First-principles data

formula & case & theory & remark & ¹⁷O quadrupole coupling constant (C_Q) [MHz] & EFG tensor asymmetry \\
\hline
melt-quenched amorphous InGaZnO4 (quench rate 3 K/ps) & O atom (bonded to 2 In, 1 Ga and 1 Zn; 2.78 Å from the defect) at interstitial H (charge -1; as a hydroxyl; nearest metals Ga at 2.4 Å, Ga at 2.4 Å, Zn at 2.5 Å, In at 3.1 Å and In at 3.2 Å) & r2SCAN & such values missed their lab check; a learned potential made the glass; metals trap two of the electrons, and in HSE06 such forms are almost never as stable as charge +1; includes a lasting rearrangement of the glass & -2.03 & 0.38 \\
In-Ga-Zn oxide (amorphous, 4:2:3 metal atomic ratio) & O atom (bonded to 3 In and 1 Zn at 1.92 to 2.24 Å), melt-quench model no. 3, without defects & r2SCAN & such values missed their lab check; a learned potential made the glass & 2.74 & 0.62 \\